formula, system, theory, mean length of its C-Ti bonds to the surface (before the kick) [Å], Bader charge of the kicked C (before the kick) [e], mean Bader charge of the Ti bonded to it (before the kick) [e]
clean TiC(100) surface, "recoil ejection of C from the surface, outermost C atom with 5 C-Ti bonds to the surface, recoil along the outward surface normal, 0.75 nm² cell, 0 K", r²SCAN, 2.17, -1.69, 1.72